First-principles data

compound & symmetry & system & functional & remark & result \\
\hline
Mn2AlO6 & P-31m & (10-10) surface, 16.3 Å film & DFT-PBEsol & - & theoretical band-gap energy 0.00 eV \\
Sr2SnO4 (strontium orthostannate) & #138 & point defect Ru_Sn, 1 in 4 & TPSSh & - & theoretical ε(lowest unoccupied) − ε(highest occupied) 1.250 eV; net magnetic moment of the simulation cell (spin only) 2 μ_B; largest local magnetic moment (spin contribution) 1.452 μ_B \\
InScRb2Br6 & #148 & neutral point defect In_i, 30-atom cell, from the pure elements & DFT-PBEsol & - & formation enthalpy 1.77 eV \\
(110)-oriented AlTlFr2F6 surface & #225 & 9.6 Å film & DFT (r2SCAN) & - & E_vac − E_VBM 6.87 eV \\
Hf2Ni3CuAl2 & P3m1 & (11-20) surface, 6.1 Å film & HSE12s & - & electron work function 4.47 eV \\
(100)-oriented HfNi2Ge2 surface & #139 & 5.7 Å film & hybrid DFT (HSE06) & doubtful: it includes the strain energy of another functional's geometry & surface energy per unit area 2.01 J/m² \\
Bi2NiF8 & - & neutral point defect V_F (next to 1 Ni) in a sheet, 33-atom cell & DFT (r2SCAN) & - & net magnetic moment of the simulation cell (spin only) 5 μ_B; largest local magnetic moment (spin contribution) 1.748 μ_B \\
RhRu5 & #12 & neutral point defect V_Rh, 36-atom cell & BEEF-vdW & - & N(E) within ~0.4 eV of EF 0.965 states/eV per atom \\
Si4PN3 & #12 & - & vdW-DF2 & - & ΔE_mix vs. Pnnm SiN and Pnnm SiP 262.6 meV/atom \\
Sc5As4S & #87 & point defect Sb_As, 1 in 16 & DFT (r2SCAN) & - & substitutional energy 1.40 eV \\
Sr3GeO5 & #140 & point defect In_Ge, 1 in 4 & TASK & - & net magnetic moment of the simulation cell (spin only) 1 μ_B; largest local magnetic moment (spin contribution) 0.203 μ_B \\
ZnHg3CdS5 & #8 & neutral point defect V_S (site 3 of 5), 30-atom cell & DFT (r2SCAN) & - & average outward displacement of the defect's nearest neighbors -0.383 angstrom; largest displacement magnitude among host-lattice atoms 0.754 angstrom \\
SnZnCoO4 & #74 & neutral point defect Zn_Co, 28-atom cell & hybrid DFT (HSE06) & - & net magnetic moment of the simulation cell (spin only) 9 μ_B; largest local magnetic moment (spin contribution) 2.676 μ_B \\
Ti2PtSiGe & Pmc21 & - & HSE12s & - & N(E) within ~0.4 eV of EF 0.421 states/eV per atom; ΔE_mix vs. P4/mbm Ti2PtSi2 and P4/mbm Ti2PtGe2 -0.528 meV/atom \\
Ni2Ba3O6 & #139 & point defect Cd_Ni, 1 in 8 & PBEsol+DMFT & - & largest persistent d-electron local moment in the paramagnet 1.181 μ_B; largest instantaneous d-shell moment m_inst 1.568 μ_B \\
(0001)-oriented Fe3Mn surface & #194 & 5.8 Å film & MEAM (force field) & - & surface energy per unit area 1.90 J/m² \\
Hf3NbMo2N6 & R3 & Ta substituting for Nb, 1 in 4 & hybrid DFT (HSE06) & - & N(E) within ~0.4 eV of EF 0.207 states/eV per atom \\
W2NiP3 & C2/m & (100) surface, 18.2 Å film & hybrid DFT (HSE06) & - & electron work function 4.60 eV \\
BeZnSe2 & Pna21 & Cl substituting for Se (site 1 of 2), 1 in 16 & DFT (r2SCAN) & - & net magnetic moment of the simulation cell (spin only) 1 μ_B; largest local magnetic moment (spin contribution) 0.138 μ_B \\
(110)-oriented PtMo2Ti3 surface & #123 & 6.7 Å film & BEEF-vdW & - & electron work function 4.61 eV \\
In2Sb4Se4Te5 & Cm & sheet, 2 layers & PBEsol+D3(BJ) & - & E_vac − E_CBM 4.72 eV \\
ScPdAuZn & F-43m & - & r2SCAN+D3(BJ) & - & cell volume per atom 16.2 Å3/atom \\
ScZnMgAs2 & #156 & - & HISS & - & N(E) within ~0.4 eV of EF 0.348 states/eV per atom \\
(010)-oriented Ga5Co2La surface & #71 & 10.2 Å film & DFT (r2SCAN) & - & N(E) within ~0.2 eV of EF 0.497 states/eV per atom \\